DFT results

| crystal | space group | theory | remark | ΔHf [eV atom⁻¹] |
|---|---|---|---|---|
| Ba2LuAsO6 | Fm-3m, no. 225 | vdW-DF2 | - | -2.83 |
| ZrSnO4 | Cmmm | r2SCAN meta-GGA | - | -2.77 |
| NbVSi (niobium vanadium silicide) | P4/nmm, no. 129 | HSE06 hybrid DFT | doubtful: it includes the strain energy of another functional's geometry | -0.78 |
| Ta2VB4 | Immm | r2SCAN+SOC | - | -0.79 |
| TaSi3C4 | R3m | rev-vdW-DF2 | doubtful: it includes the strain energy of another functional's geometry | -0.13 |
| intermetallic WCu4Al | Cmmm, no. 65 | r2SCAN meta-GGA | - | 0.13 |
| intermetallic RuCuGa2 | Fm-3m, no. 225 | RPA@r2SCAN | - | -0.15 |
| GeSi5C6 | P31m, no. 157 | HSE06 hybrid DFT | doubtful: it includes the strain energy of another functional's geometry | -0.20 |
| intermetallic NaMgBi | F-43m, no. 216 | r2SCAN meta-GGA | - | -0.46 |
| InGaSbP | P4/nmm, no. 129 | r2SCAN+SOC | - | 0.06 |
| intermetallic Ca6MgCd3In2 | I4mm, no. 107 | r2SCAN meta-GGA | - | -0.40 |
| NbTa2MoB4 (niobium tantalum molybdenum boride) | Amm2, no. 38 | r2SCAN+D3(BJ) | - | -0.81 |
| Cd2Zn3SeTe4 | R3m, no. 160 | BEEF-vdW | doubtful: it includes the strain energy of another functional's geometry | -0.48 |
| intermetallic BaAuGa3 | I4mm, no. 107 | DFT (PBEsol) | - | -0.56 |
| Cd2Zn4SeS5 | P1, no. 1 | PET-MAD-S 1.6 (machine-learned potential) | - | -0.93 |
| LaScCuSi2 (lanthanum scandium copper silicide) | I-4m2, no. 119 | DFT (PBEsol) | - | -0.64 |